Calculated properties

## Ta2TiSi6 in C222, -3% uniaxial strain along [010]
DFT-PBE results
computed energy gap: 0.0 eV

## NbTiC2 in P4/mmm, no. 123, on the lattice of HfTiC2
r2SCAN+SOC results
computed energy gap: 0.0 eV

## ZrSi2O6 in C222, no. 21, +1.5% shear strain between [001] and [100]
PBE0@PBE results
computed energy gap: 7.5 eV

## MgCdSe2 in P3m1
HSE06@PBE results
computed energy gap: 2.1 eV